Compound, Case, Method, Remark, "Change in outward dipole moment per cell after the reaction step and removal of any gaseous product, relative to the surface before the step [e Å]"
β-Si3N4(0001) with 6.0 × 10¹⁴ OH/cm² and 6.0 × 10¹⁴ NH/cm², "etch step (*N)2(*NH)Si(OH) + H2O(g) + H2O(g) → (*N)(*NH)Si(OH)2 + *NH + H2O(g) (H2O breaking the Si-N back bond (to *N), with a second H2O as the proton's relay), lateral cell size: 1.50 nm²", r2SCAN+rVV10, "the surface is metastable, as it has a lower form", 0.29